[rev-vdW-DF2] Ca₂CdCuGa₆ (space group C222) (remark: doubtful: it includes the strain energy of another functional's geometry): formation energy referenced to the I4̄m2 phases of CaCdGa₃ and CaCuGa₃ = -8.016 meV atom⁻¹